Simulation summary

formula  symmetry  method  remark  result
tantalum dioxide  Pbca, #61  HSE06 + spin-orbit coupling  -  undoped carriers of each sign (300 K) 4.8e+15 per cm³; undoped carriers of each sign (600 K) 1.6e+18 per cm³; undoped carriers of each sign (900 K) 1.4e+19 per cm³
IrGa2  Cmcm, #63  HSE06 + spin-orbit coupling  -  undoped carriers of each sign (300 K) 7.3e+21 per cm³; undoped carriers of each sign (600 K) 7.3e+21 per cm³; undoped carriers of each sign (900 K) 7.3e+21 per cm³
Ga2SiSe  I-42d, #122  HSE06 + spin-orbit coupling  -  undoped carriers of each sign (900 K) 2.6e+15 per cm³
La4YN5  I4  r²SCAN + spin-orbit coupling  The undoped crystal's own electrons and holes change the coefficient by 10 μV/K or more up to 10¹⁹ per cm³ at 600 K and up to 10²⁰ at 900 K, and the second set's often at heavier doping and lower temperature too. Those values, of which some even have their sign reversed, hang on the gap, and on giving electrons and holes the same relaxation time. r2SCAN usually makes a gap too narrow. HSE06 gives these bands a gap of 0.92 eV  undoped carriers of each sign (300 K) 2.5e+15 per cm³; undoped carriers of each sign (600 K) 7.8e+17 per cm³; undoped carriers of each sign (900 K) 7.1e+18 per cm³